According to r2SCAN+rVV10, C32H26O8 (space group P-1) has a 2p orbital population per C atom (occupied states) of 2.7, a carbon 2p band centre (filled states only, valence band top at zero) of -5.27 eV, a 1s orbital population per H atom (occupied states) of 0.7, a hydrogen 1s band centre (filled states only, valence band top at zero) of -6.02 eV, a 2p orbital population per O atom (occupied states) of 4.4 and an oxygen 2p band centre (filled states only, valence band top at zero) of -5.18 eV.
According to r2SCAN+rVV10, monoclinic C₇H₈O₅ (space group No. 15) has a 2p orbital population per C atom (occupied states) of 2.5, a carbon 2p band centre (filled states only, valence band top at zero) of -5.27 eV, a 1s orbital population per H atom (occupied states) of 0.7, a hydrogen 1s band centre (filled states only, valence band top at zero) of -5.02 eV, a 2p orbital population per O atom (occupied states) of 4.5 and an oxygen 2p band centre (filled states only, valence band top at zero) of -3.67 eV.
According to r2SCAN+rVV10, orthorhombic C₃H₁₀Cd₂N₂Se₂ (space group No. 36) has a 2p orbital population per N atom (occupied states) of 4.0, a nitrogen 2p band centre (filled states only, valence band top at zero) of -5.48 eV, a 1s orbital population per H atom (occupied states) of 0.6, a hydrogen 1s band centre (filled states only, valence band top at zero) of -5.92 eV, a 4d orbital population per Cd atom (occupied states) of 10 and a cadmium 4d band centre (filled states only, valence band top at zero) of -7.27 eV.
According to DFT-r2SCAN, antiperovskite Mn3ZnN (space group Pm-3m) has a 3d orbital population per Mn atom (occupied states) of 5.6, an EF-referenced center of mass of the occupied Mn 3d partial DOS of -3.10 eV, a 3d orbital population per Zn atom (occupied states) of 10, an EF-referenced center of mass of the occupied Zn 3d partial DOS of -7.59 eV, a 2p orbital population per N atom (occupied states) of 4.4 and an EF-referenced center of mass of the occupied N 2p partial DOS of -6.59 eV.
According to DFT-r2SCAN, tetragonal Sr₃LaZn₄ (space group No. 123) has a 5d orbital population per La atom (occupied states) of 2.9, an EF-referenced center of mass of the occupied La 5d partial DOS of -1.52 eV, a 4f orbital population per La atom (occupied states) of 0.2, an EF-referenced center of mass of the occupied La 4f partial DOS of -0.87 eV, a 3d orbital population per Zn atom (occupied states) of 10 and an EF-referenced center of mass of the occupied Zn 3d partial DOS of -7.21 eV.
According to DFT-r2SCAN, hexagonal ThIrGa (space group No. 189) has a 4s orbital population per Ga atom (occupied states) of 1.1, an EF-referenced center of mass of the occupied Ga 4s partial DOS of -6.50 eV, a 4p orbital population per Ga atom (occupied states) of 2.0 and an EF-referenced center of mass of the occupied Ga 4p partial DOS of -2.84 eV.
According to DFT-r2SCAN, cubic FeCoNiGa (space group No. 216) has a 4s orbital population per Ga atom (occupied states) of 1.3, an EF-referenced center of mass of the occupied Ga 4s partial DOS of -8.06 eV, a 4p orbital population per Ga atom (occupied states) of 2.9 and an EF-referenced center of mass of the occupied Ga 4p partial DOS of -4.33 eV.
According to DFT-r2SCAN, rhombohedral Ba₃Ho₄O₉ (space group No. 155) has a 5p orbital population per Ba atom (occupied states) of 5.9, a barium 5p band centre (filled states only, valence band top at zero) of -10.96 eV, a 5d orbital population per Ho atom (occupied states) of 1.3, a holmium 5d band centre (filled states only, valence band top at zero) of -1.90 eV, a 2p orbital population per O atom (occupied states) of 5.1 and an oxygen 2p band centre (filled states only, valence band top at zero) of -1.25 eV.
According to DFT-r2SCAN, monoclinic K₃TeF₇ (space group No. 8) has a 2p orbital population per F atom (occupied states) of 5.7 and a fluorine 2p band centre (filled states only, valence band top at zero) of -3.11 eV.
At the r2SCAN+rVV10 level, RbKGeSeS2 (space group C2/m) shows a 4p orbital population per Ge atom (occupied states) of 2.2, a 4p orbital population per Se atom (occupied states) of 4.9, a selenium 4p band centre (filled states only, valence band top at zero) of -1.00 eV, a 3p orbital population per S atom (occupied states) of 4.8 and a sulfur 3p band centre (filled states only, valence band top at zero) of -1.77 eV.
At the DFT-r2SCAN level, tetragonal Ir₃ZnIn₂ (space group No. 123) shows a 5d orbital population per Ir atom (occupied states) of 8.3, an EF-referenced center of mass of the occupied Ir 5d partial DOS of -2.66 eV, a 3d orbital population per Zn atom (occupied states) of 10, an EF-referenced center of mass of the occupied Zn 3d partial DOS of -7.14 eV, a 5s orbital population per In atom (occupied states) of 1.0 and an EF-referenced center of mass of the occupied In 5s partial DOS of -7.30 eV.
At the DFT-r2SCAN level, orthorhombic CsZnPO₄ (space group No. 62) shows a 5p orbital population per Cs atom (occupied states) of 6.0, a cesium 5p band centre (filled states only, valence band top at zero) of -6.40 eV, a 3d orbital population per Zn atom (occupied states) of 9.9, a zinc 3d band centre (filled states only, valence band top at zero) of -3.86 eV, a 3p orbital population per P atom (occupied states) of 1.0 and a phosphorus 3p band centre (filled states only, valence band top at zero) of -4.85 eV.
At the r2SCAN+rVV10 level, Pb4O2(SO4)(OH)2 (space group P-1) shows a 6s orbital population per Pb atom (occupied states) of 1.8, a lead 6s band centre (filled states only, valence band top at zero) of -5.68 eV, a 6p orbital population per Pb atom (occupied states) of 1.0, a lead 6p band centre (filled states only, valence band top at zero) of -2.95 eV, a 1s orbital population per H atom (occupied states) of 0.3 and a hydrogen 1s band centre (filled states only, valence band top at zero) of -6.08 eV.
At the DFT-r2SCAN level, layered perovskite NaLaTiO₄ shows a 5d orbital population per La atom (occupied states) of 1.1, a lanthanum 5d band centre (filled states only, valence band top at zero) of -2.01 eV, a 4f orbital population per La atom (occupied states) of 0.2, a lanthanum 4f band centre (filled states only, valence band top at zero) of -1.15 eV, a 3d orbital population per Ti atom (occupied states) of 2.0 and a titanium 3d band centre (filled states only, valence band top at zero) of -2.98 eV.
According to r2SCAN+rVV10, tetragonal Fr₅AuPoO₂ (space group No. 123) has a 5d orbital population per Au atom (occupied states) of 9.4, a gold 5d band centre (filled states only, valence band top at zero) of -3.61 eV, a 6p orbital population per Po atom (occupied states) of 5.2, a polonium 6p band centre (filled states only, valence band top at zero) of -1.17 eV, a 2p orbital population per O atom (occupied states) of 5.3 and an oxygen 2p band centre (filled states only, valence band top at zero) of -1.84 eV.
According to DFT-r2SCAN, orthorhombic Pt₆Zn₅Al (space group No. 71) has a 5d orbital population per Pt atom (occupied states) of 9.3, an EF-referenced center of mass of the occupied Pt 5d partial DOS of -3.69 eV, a 3d orbital population per Zn atom (occupied states) of 10, an EF-referenced center of mass of the occupied Zn 3d partial DOS of -7.59 eV, a 3p orbital population per Al atom (occupied states) of 2.5 and an EF-referenced center of mass of the occupied Al 3p partial DOS of -5.00 eV.
According to r2SCAN+rVV10, triclinic C₈H₂₀Ga₂O₂ (space group No. 2) has a 4s orbital population per Ga atom (occupied states) of 0.8, a gallium 4s band centre (filled states only, valence band top at zero) of -5.14 eV, a 4p orbital population per Ga atom (occupied states) of 1.2, a gallium 4p band centre (filled states only, valence band top at zero) of -3.18 eV, a 1s orbital population per H atom (occupied states) of 0.8 and a hydrogen 1s band centre (filled states only, valence band top at zero) of -5.41 eV.
According to r2SCAN+rVV10, KZnPuS3 (space group Cmcm) has a 3p orbital population per K atom (occupied states) of 6.0, a potassium 3p band centre (filled states only, valence band top at zero) of -14.31 eV, a 3d orbital population per Zn atom (occupied states) of 10, a zinc 3d band centre (filled states only, valence band top at zero) of -7.61 eV, a 6d orbital population per Pu atom (occupied states) of 2.1 and a 5f orbital population per Pu atom (occupied states) of 5.3.
At the r2SCAN+rVV10 level, cubic CaLa₆Te₈ (space group No. 225) shows a 5d orbital population per La atom (occupied states) of 2.1, a 4f orbital population per La atom (occupied states) of 0.2, an EF-referenced center of mass of the occupied La 4f partial DOS of -2.35 eV, a 5s orbital population per Te atom (occupied states) of 1.6, an EF-referenced center of mass of the occupied Te 5s partial DOS of -11.83 eV and a 5p orbital population per Te atom (occupied states) of 4.5.
According to DFT-r2SCAN, tetragonal Ba₂Ag₄AuGa₃ (space group No. 115) has a 4s orbital population per Ga atom (occupied states) of 1.6, an EF-referenced center of mass of the occupied Ga 4s partial DOS of -6.10 eV, a 4p orbital population per Ga atom (occupied states) of 2.6 and an EF-referenced center of mass of the occupied Ga 4p partial DOS of -2.22 eV.
At the r2SCAN+U level, monoclinic KNaPu₂Br₈ (space group No. 10) shows a 3p orbital population per K atom (occupied states) of 6.0, a potassium 3p band centre (filled states only, valence band top at zero) of -12.22 eV, a 6d orbital population per Pu atom (occupied states) of 1.8, a 5f orbital population per Pu atom (occupied states) of 5.3, a plutonium 5f band centre (filled states only, valence band top at zero) of -0.51 eV and a 4p orbital population per Br atom (occupied states) of 5.4.
At the DFT-r2SCAN level, NbSBr (space group F-43m) shows a 4d orbital population per Nb atom (occupied states) of 4.0, a niobium 4d band centre (filled states only, valence band top at zero) of -2.90 eV, a 3p orbital population per S atom (occupied states) of 4.3, a sulfur 3p band centre (filled states only, valence band top at zero) of -3.68 eV, a 4p orbital population per Br atom (occupied states) of 5.3 and a bromine 4p band centre (filled states only, valence band top at zero) of -3.97 eV.
According to r2SCAN+rVV10, tetragonal Tl₂SeBr₆ (space group No. 87) has a 6s orbital population per Tl atom (occupied states) of 2.0, a thallium 6s band centre (filled states only, valence band top at zero) of -3.29 eV, a 6p orbital population per Tl atom (occupied states) of 0.8, a 4p orbital population per Se atom (occupied states) of 3.2, a 4p orbital population per Br atom (occupied states) of 5.2 and a bromine 4p band centre (filled states only, valence band top at zero) of -1.51 eV.
According to DFT-r2SCAN, orthorhombic CsNa₂CuO₂ (space group No. 58) has a 5p orbital population per Cs atom (occupied states) of 5.9, a cesium 5p band centre (filled states only, valence band top at zero) of -8.90 eV, a 3d orbital population per Cu atom (occupied states) of 9.5, a copper 3d band centre (filled states only, valence band top at zero) of -1.73 eV, a 2p orbital population per O atom (occupied states) of 5.3 and an oxygen 2p band centre (filled states only, valence band top at zero) of -2.21 eV.